First-principles data

* SnZrCl6 (R-3): DFT-r2SCAN (remark: doubtful: two programs disagree under PBEsol) hole eff. mass (directional harmonic avg.) 1.584 mₑ
* Ba2SrWO6 (I4/m): DFT-PBEsol (remark: doubtful) hole eff. mass (directional harmonic avg.) 3.274 mₑ
* SrNb2O6 (C2/m): DFT-PBEsol (remark: doubtful) hole eff. mass (directional harmonic avg.) 1.253 mₑ
* Ag2GeS2Te (Imm2): TASK hole eff. mass (directional harmonic avg.) 0.301 mₑ
* TlZnCsCl4 (I4mm, no. 107): DFT (LDA) hole eff. mass (directional harmonic avg.) 1.911 mₑ, G_VRH 6.57 GPa, Hill Young's modulus E_H 18.27 GPa, c11 53.52 GPa, c12 13.89 GPa
* Zn4SeS2Te (I-4): DFT-PBEsol hole eff. mass (directional harmonic avg.) 0.306 mₑ, G_VRH 30.01 GPa, Hill Young's modulus E_H 78.27 GPa, largest normal-mode wavenumber at the simulation cell's Brillouin-zone center 306.0 cm⁻¹, mixing energy relative to Zn4Se3Te and Zn4S3Te in the I-42m structure -1.727 meV/atom, Poisson's ratio (Hill) 0.304
* Rb2HfClBr5 (I4mm): r2SCAN+D3(BJ) (remark: doubtful) hole eff. mass (directional harmonic avg.) 1.076 mₑ
* ordered CdSiAs0.5Sb1.5 (C2, no. 5): DFT-HSE06 hole eff. mass (directional harmonic avg.) 0.124 mₑ